Relaxed structures from a DFT study of Hf(MeCp)2Me(OMe) adsorbed on Ru(0001), with a full layer of H in fcc hollows

They can include metastable forms and reference structures, such as a clean host or a free molecule. Learned potentials proposed many of the starting structures, and made any amorphous part.

A slab (C14H45HfORu100), relaxed in r2SCAN+rVV10 with the first 50 atoms held:
161
Lattice="13.485 0 0 -6.7425 11.6784 0 0 0 31" pbc="T T F"
Ru 0 1.557 5
Ru 2.697 1.557 5
Ru 5.394 1.557 5
Ru 8.091 1.557 5
Ru 10.788 1.557 5
Ru -1.349 3.893 5
Ru 1.349 3.893 5
Ru 4.045 3.893 5
Ru 6.742 3.893 5
Ru 9.44 3.893 5
Ru -2.697 6.229 5
Ru 0 6.229 5
Ru 2.697 6.229 5
Ru 5.394 6.229 5
Ru 8.091 6.229 5
Ru -4.045 8.564 5
Ru -1.349 8.564 5
Ru 1.349 8.564 5
Ru 4.045 8.564 5
Ru 6.742 8.564 5
Ru -5.394 10.9 5
Ru -2.697 10.9 5
Ru 0 10.9 5
Ru 2.697 10.9 5
Ru 5.394 10.9 5
Ru 1.349 0.779 7.126
Ru 4.045 0.779 7.126
Ru 6.742 0.779 7.126
Ru 9.44 0.779 7.126
Ru 12.136 0.779 7.126
Ru 0 3.114 7.126
Ru 2.697 3.114 7.126
Ru 5.394 3.114 7.126
Ru 8.091 3.114 7.126
Ru 10.788 3.114 7.126
Ru -1.349 5.45 7.126
Ru 1.349 5.45 7.126
Ru 4.045 5.45 7.126
Ru 6.742 5.45 7.126
Ru 9.44 5.45 7.126
Ru -2.697 7.786 7.126
Ru 0 7.786 7.126
Ru 2.697 7.786 7.126
Ru 5.394 7.786 7.126
Ru 8.091 7.786 7.126
Ru -4.045 10.121 7.126
Ru -1.349 10.121 7.126
Ru 1.349 10.121 7.126
Ru 4.045 10.121 7.126
Ru 6.742 10.121 7.126
Ru 0.002 1.555 9.232
Ru 2.7 1.555 9.233
Ru 5.397 1.556 9.234
Ru 8.094 1.556 9.235
Ru 10.791 1.556 9.236
Ru -1.346 3.891 9.236
Ru 1.351 3.891 9.233
Ru 4.049 3.892 9.234
Ru 6.746 3.891 9.234
Ru 9.442 3.891 9.235
Ru -2.694 6.227 9.235
Ru 0.003 6.227 9.235
Ru 2.7 6.227 9.235
Ru 5.397 6.227 9.235
Ru 8.094 6.227 9.234
Ru -4.043 8.562 9.235
Ru -1.346 8.562 9.235
Ru 1.351 8.563 9.236
Ru 4.048 8.562 9.236
Ru 6.745 8.563 9.236
Ru -5.392 10.898 9.235
Ru -2.694 10.898 9.234
Ru 0.003 10.898 9.235
Ru 2.7 10.898 9.236
Ru 5.397 10.898 9.235
Ru 1.348 0.779 11.345
Ru 4.048 0.778 11.339
Ru 6.743 0.778 11.348
Ru 9.44 0.778 11.347
Ru 12.137 0.778 11.347
Ru 0 3.114 11.344
Ru 2.696 3.114 11.344
Ru 5.397 3.113 11.345
Ru 8.091 3.114 11.348
Ru 10.788 3.115 11.347
Ru -1.349 5.449 11.347
Ru 1.35 5.45 11.345
Ru 9.441 5.45 11.347
Ru 4.046 5.452 11.346
Ru 6.744 5.45 11.347
Ru -2.696 7.786 11.348
Ru 0 7.784 11.348
Ru 2.697 7.784 11.348
Ru 5.394 7.785 11.348
Ru 8.092 7.786 11.347
Ru -4.044 10.118 11.345
Ru -1.349 10.12 11.347
Ru 1.349 10.121 11.347
Ru 4.046 10.121 11.347
Ru 6.743 10.121 11.348
H 0.001 0.003 12.382
H 8.088 0.002 12.381
H 10.789 0.002 12.381
H 1.359 2.335 12.376
H 4.038 2.349 12.364
H 6.742 2.332 12.383
H 9.439 2.337 12.381
H 12.133 2.336 12.377
H -2.697 4.673 12.382
H -0.01 4.667 12.371
H 2.701 4.662 12.372
H 5.402 4.678 12.368
H 8.089 4.672 12.381
H -4.046 7.008 12.38
H -1.348 7.006 12.382
H 1.347 7.009 12.382
H 4.043 7.009 12.382
H 6.742 7.005 12.381
H -2.697 9.346 12.384
H -0.001 9.342 12.381
H 2.696 9.343 12.381
H 5.394 9.343 12.381
H 8.089 9.343 12.382
H -4.054 11.676 12.36
H -1.341 11.675 12.376
H 3.991 1.032 14.199
H 0.178 2.329 14.438
H 4.963 3.329 14.509
H 1.485 4.821 14.453
H 4.114 4.884 14.556
H -5.135 11.538 14.626
C 3.654 0.591 15.127
H 0.016 5.586 15.059
C 4.489 4.061 15.182
C 0.915 5.039 15.359
C -4.35 11.671 15.356
C 0.223 2.536 15.498
H 6.207 1.42 15.563
H 5.264 4.464 15.845
O 3.463 3.491 15.915
H 1.52 5.696 15.984
C 0.557 3.786 16.084
C 4.398 0.571 16.329
H 13.065 0.603 16.407
C 5.781 1.107 16.518
C -0.109 1.628 16.539
Hf 2.375 2.094 16.689
C -4.389 11.269 16.715
H 6.438 0.346 16.945
H 5.799 1.968 17.19
H -5.21 10.773 17.21
C -3.159 11.632 17.31
C 0.499 3.617 17.481
C 0.083 2.288 17.765
H 0.738 4.374 18.213
H -2.884 11.469 18.34
H -0.049 1.864 18.749
C 3.042 2.423 18.818
H 4.12 2.264 18.926
H 2.837 3.455 19.118
H 2.55 1.773 19.549

A slab (C14H45HfORu100), relaxed in r2SCAN+rVV10 with the first 50 atoms held:
161
Lattice="13.485 0 0 -6.7425 11.6784 0 0 0 31" pbc="T T F"
Ru 0 1.557 5
Ru 2.697 1.557 5
Ru 5.394 1.557 5
Ru 8.091 1.557 5
Ru 10.788 1.557 5
Ru -1.349 3.893 5
Ru 1.349 3.893 5
Ru 4.045 3.893 5
Ru 6.742 3.893 5
Ru 9.44 3.893 5
Ru -2.697 6.229 5
Ru 0 6.229 5
Ru 2.697 6.229 5
Ru 5.394 6.229 5
Ru 8.091 6.229 5
Ru -4.045 8.564 5
Ru -1.349 8.564 5
Ru 1.349 8.564 5
Ru 4.045 8.564 5
Ru 6.742 8.564 5
Ru -5.394 10.9 5
Ru -2.697 10.9 5
Ru 0 10.9 5
Ru 2.697 10.9 5
Ru 5.394 10.9 5
Ru 1.349 0.779 7.126
Ru 4.045 0.779 7.126
Ru 6.742 0.779 7.126
Ru 9.44 0.779 7.126
Ru 12.136 0.779 7.126
Ru 0 3.114 7.126
Ru 2.697 3.114 7.126
Ru 5.394 3.114 7.126
Ru 8.091 3.114 7.126
Ru 10.788 3.114 7.126
Ru -1.349 5.45 7.126
Ru 1.349 5.45 7.126
Ru 4.045 5.45 7.126
Ru 6.742 5.45 7.126
Ru 9.44 5.45 7.126
Ru -2.697 7.786 7.126
Ru 0 7.786 7.126
Ru 2.697 7.786 7.126
Ru 5.394 7.786 7.126
Ru 8.091 7.786 7.126
Ru -4.045 10.121 7.126
Ru -1.349 10.121 7.126
Ru 1.349 10.121 7.126
Ru 4.045 10.121 7.126
Ru 6.742 10.121 7.126
Ru 0.002 1.555 9.235
Ru 2.7 1.555 9.235
Ru 5.397 1.555 9.236
Ru 8.094 1.555 9.236
Ru 10.791 1.555 9.235
Ru -1.346 3.891 9.232
Ru 1.351 3.891 9.233
Ru 4.049 3.891 9.234
Ru 6.745 3.891 9.236
Ru 9.442 3.891 9.236
Ru -2.695 6.227 9.235
Ru 0.002 6.227 9.233
Ru 2.7 6.227 9.235
Ru 5.397 6.227 9.234
Ru 8.094 6.227 9.235
Ru -4.043 8.563 9.235
Ru -1.346 8.563 9.235
Ru 1.351 8.562 9.235
Ru 4.048 8.563 9.236
Ru 6.746 8.563 9.234
Ru -5.391 10.898 9.235
Ru -2.694 10.898 9.235
Ru 0.002 10.898 9.235
Ru 2.7 10.899 9.235
Ru 5.397 10.898 9.236
Ru 1.349 0.776 11.346
Ru 4.045 0.778 11.348
Ru 6.743 0.778 11.347
Ru 9.44 0.778 11.347
Ru 12.137 0.778 11.347
Ru 0 3.115 11.344
Ru 2.699 3.113 11.342
Ru 5.394 3.114 11.349
Ru 8.091 3.114 11.347
Ru 10.788 3.114 11.347
Ru -1.348 5.449 11.343
Ru 4.049 5.449 11.345
Ru 6.743 5.45 11.347
Ru 1.347 5.451 11.345
Ru 9.439 5.451 11.347
Ru -2.698 7.785 11.347
Ru 0.002 7.785 11.345
Ru 2.696 7.787 11.346
Ru 5.396 7.786 11.347
Ru 8.092 7.785 11.347
Ru -4.045 10.122 11.347
Ru -1.348 10.121 11.348
Ru 1.349 10.121 11.348
Ru 4.046 10.121 11.348
Ru 6.743 10.122 11.347
H -0.002 0.002 12.382
H 2.696 0.002 12.383
H 5.393 0 12.381
H 8.091 0 12.381
H 10.788 0.001 12.381
H 1.343 2.332 12.366
H 4.047 2.335 12.381
H 6.74 2.337 12.381
H 9.441 2.338 12.381
H 12.134 2.338 12.378
H 0.011 4.667 12.377
H 2.693 4.685 12.363
H 5.393 4.67 12.383
H 8.09 4.673 12.381
H 10.782 4.668 12.374
H -4.044 7.008 12.383
H -1.358 7.008 12.371
H 1.349 6.996 12.376
H 4.055 7.01 12.367
H 6.74 7.008 12.381
H -5.395 9.343 12.38
H -2.696 9.342 12.381
H -0.001 9.35 12.377
H 2.694 9.346 12.382
H 5.392 9.341 12.381
H 2.422 3.583 14.28
H -1.308 5.276 14.294
H 2.792 7.412 14.514
H 0.163 7.67 14.464
H -0.068 2.616 14.577
H 3.509 5.791 14.566
H -1.298 8.507 14.988
C 1.994 3.199 15.194
C 3.057 6.581 15.186
C -0.454 7.902 15.335
C 0.677 2.707 15.355
C -1.314 5.45 15.361
H 4.581 3.811 15.778
O 1.943 6.124 15.867
H 3.82 6.943 15.886
C -0.932 6.658 16.003
H 0.143 8.511 16.015
H 11.352 3.54 16.169
C 2.656 3.153 16.442
C -1.764 4.538 16.352
Hf 0.736 4.831 16.645
C 0.521 2.342 16.715
C 4.059 3.591 16.711
H -0.365 1.921 17.165
H 4.617 2.811 17.233
H 4.097 4.489 17.333
C 1.735 2.624 17.381
C -1.08 6.454 17.389
C -1.598 5.148 17.607
H -0.837 7.172 18.157
H 1.932 2.466 18.43
H -1.812 4.706 18.568
C 1.355 5.188 18.785
H 2.404 4.923 18.953
H 1.249 6.25 19.028
H 0.765 4.631 19.52
